DFT results

compound, symmetry, system, theory, result, observed
Zr3GaC4, Pm-3m, -, r²SCAN, ratio of the second-greatest to the greatest of the three principal plasma energies 1; share of sunlight that a flat surface absorbs 44 %; transmittance of daylight through a film 10 nm thick 29 %; plasmonic quality −ε1/ε2 at 532 nm 0.00; reflectance at 532 nm 46 %; contrast of the reflectance between polarisations at 532 nm 0 points, -
Hf3Si2, P4/mbm, -, optB86b-vdW, density 11.01 g/cm³; energy above competing phases -23 meV/atom; states at Fermi level 0.72 per eV per atom, density 10.92 g/cm³ (U3Si2 type)
Cd₂NaBO₄, I4̄2m, -, HSE, magnetic moment 0.00 μB/atom, -
Zn₂HgMgSe₄, I4̄2m, -, r²SCAN, shear modulus 21 GPa; Young's modulus 57 GPa, -
Hf4CN, Imma, (001) surface, r²SCAN, surface energy 1.89 J/m2, -
ZnAgLaAs₂, P2/m, -, HSE, theoretical least direct gap 0.80 eV, -
CaAu2Si2, I4/mmm, -, r²SCAN, resistivity at 300 K 13.3 μΩ cm, -
InNaS₂, R3̄m, -, r²SCAN, density 3.99 g/cm³; energy above competing phases -72 meV/atom; cohesive energy 3.45 eV/atom, -
SnFeRu₂, Fm3̄m, -, r²SCAN, magnetic moment 1.09 μB/atom, "saturation moment per atom 0.825 μB (Heusler, 77 K, in a field of 7 kOe)"
Pd₇Nb, Cmmm, -, r²SCAN, density 11.51 g/cm³; energy above competing phases 11 meV/atom; cohesive energy 4.69 eV/atom; states at Fermi level 0.48 per eV per atom, -
SnPd₃Sr₃, Cmcm, -, "r²SCAN+rVV10, with independent particles", film's extinction coefficient k at 365 nm 1.91; film's refractive index n at 365 nm 1.63, -
CaHf4Se8, R-3m, (0001) surface, r²SCAN, work function 2.68 eV, -